DFT results

Calculations on a neutral P-on-Zn antisite in Fr4ZnP2 [R-3m] (28-atom cell, from the pure elements) with GGA-PBEsol yield a defect formation energy of 1.39 eV.
With r²SCAN, we obtain for a neutral Pt monovacancy (V_Pt) in LaRhPtAl2 [P4/nmm] (30-atom cell, chemical potentials of the pure elements) a defect formation energy of 3.56 eV.
With HSE, we obtain for a neutral Te monovacancy (V_Te) (5-fold site) in CsLaCdTe3 [Cmcm] (36-atom cell, chemical potentials of the pure elements) (remark: doubtful: it includes the strain energy of another functional's geometry) a defect formation energy of 2.50 eV.
With MS0, we obtain for a neutral Ru monovacancy (V_Ru) in Nb7Ru [I4/mmm] (32-atom supercell, Nb-rich conditions) (remark: doubtful: it includes the strain energy of another functional's geometry) a defect formation energy of 3.13 eV.
With r2SCAN+rVV10, we obtain for a neutral Y monovacancy (V_Y) (7-fold site) in Y2MnS4 [Cmc2_1] (28-atom cell, chemical potentials of the pure elements) (remark: not the ground state) a defect formation energy of 7.73 eV.
With r2SCAN+SOC, we obtain for a neutral Si antisite on the Pt site (Si_Pt) in Ca2PtSi [R3m] (28-atom cell, chemical potentials of the pure elements) (remark: doubtful: it includes the strain energy of another functional's geometry) a defect formation energy of 1.47 eV.
With PET-OMat-S (machine-learned potential), we obtain for a neutral S vacancy (site 3 of 6) in Zn7S6Se [R3m] (42-atom cell, from the pure elements) a defect formation energy of 3.62 eV.
With HSE, we obtain for a neutral Y-on-In antisite in Y4InSnC2 [P-6m2] (32-atom cell, from the pure elements) (remark: doubtful: it includes the strain energy of another functional's geometry) a defect formation energy of 0.86 eV.
With MS0, we obtain for a neutral Se monovacancy (V_Se) (site 3 of 4) in NaTi5Se8 [C2/m] (28-atom cell, chemical potentials of the pure elements) (remark: doubtful: it includes the strain energy of another functional's geometry) a defect formation energy of 3.27 eV.
With GGA-PBEsol, we obtain for a neutral Ni antisite on the Ir site (Ni_Ir) (next to 9 Ir and 3 Ni) in Ir3Ni [P-6m2] (36-atom supercell, Ir-rich conditions) a defect formation energy of -0.27 eV.
With r²SCAN, we obtain for a neutral Se-on-Ge antisite in Y6Ge2As3Se [P-1] (36-atom cell, from the pure elements) a defect formation energy of -3.45 eV.
With GGA-PBEsol, we obtain for a neutral Pb monovacancy (V_Pb) in PbSn3Se4 [Cmmm] (32-atom cell, chemical potentials of the pure elements) a defect formation energy of 1.31 eV.
With SevenNet-0 (machine-learned potential), we obtain for a neutral Li interstitial in Li2PbF6 [R3] (36-atom cell, from the pure elements) a defect formation energy of -4.49 eV.
With DFT-LDA, we obtain for a neutral Se monovacancy (V_Se) (5-fold site) in Ca6ZrSe8 [Fm-3m] (30-atom cell, chemical potentials of the pure elements) (remark: doubtful: it includes the strain energy of another functional's geometry) a defect formation energy of 4.48 eV.
Calculations on a neutral Ge monovacancy (V_Ge) (site 3 of 5) in SnGe3 [C2] (36-atom supercell, Sn-rich conditions) with SCAN (remark: doubtful: it includes the strain energy of another functional's geometry) yield a defect formation energy of 2.21 eV.
Calculations on a neutral Se antisite on the As site (Se_As) in FrAsSe3 [P2_1] (30-atom cell, chemical potentials of the pure elements) with HSE (remark: doubtful: it includes the strain energy of another functional's geometry) yield a defect formation energy of 1.19 eV.
Calculations on a neutral Zr antisite on the Ti site (Zr_Ti) in ZrTiN2 [I4_1/amd] (32-atom cell, chemical potentials of the pure elements) with GGA-PBEsol yield a defect formation energy of -0.08 eV.
Calculations on neutral interstitial Ti (Ti_i) in Ti3VC3 [Cmcm] (28-atom cell, chemical potentials of the pure elements) with GGA-PBEsol yield a defect formation energy of 2.18 eV.
Calculations on a neutral Zr monovacancy (V_Zr) in Hf3Zr3NiBi2 [P31m] (27-atom cell, chemical potentials of the pure elements) with HSE (remark: doubtful: it includes the strain energy of another functional's geometry) yield a defect formation energy of 2.66 eV.
With optPBE-vdW, we obtain for a neutral As interstitial in In7P3As4 [Imm2] (28-atom cell, from the pure elements) (remark: doubtful: it includes the strain energy of another functional's geometry) a defect formation energy of 2.82 eV.
With HSE, we obtain for a neutral Ge-on-Si antisite in Sn2GeSi [P63mc] (32-atom cell, from the pure elements) (remark: doubtful: it includes the strain energy of another functional's geometry) a defect formation energy of -0.28 eV.
With BEEF-vdW, we obtain for a neutral W monovacancy (V_W) in WMo7 [R-3m] (32-atom supercell, Mo-rich conditions) (remark: doubtful: it includes the strain energy of another functional's geometry) a defect formation energy of 2.84 eV.
With optPBE-vdW, we obtain for neutral Cu in an interstitial position (Cu_i) in Y6VO12 [R-3] (38-atom cell, chemical potentials of the pure elements) (remark: doubtful: it includes the strain energy of another functional's geometry) a defect formation energy of -0.59 eV.
With N12, we obtain for a neutral Sc-on-Ga antisite in Sc2AgGa [Fm-3m] (32-atom cell, from the pure elements) (remark: doubtful: it includes the strain energy of another functional's geometry) a defect formation energy of 2.97 eV.